Calculated properties

At the LDA on r2SCAN+rVV10 geometries level, a vacuum-separated HfO2 (011) slab containing 8 cation layers and constructed from the monoclinic structure (space group P21/c) (each face with 1 extra O in peroxide form per 37 Å² surface cell) (remark: not checked against measurements) shows a surface energy σ (mean of both faces, relative to the crystal and free O2 at 0 K) of 1.74 J/m2, a formation energy relative to monoclinic P21/c bulk and gas-phase O2 at 0 K of 505.9 meV per cation, a chemisorption energy per O from O2 as a peroxo species on the bare film (negative when favoured) of -0.215 eV and an unsigned vacuum potential jump ΔV_vac between opposite faces of 0.00 eV.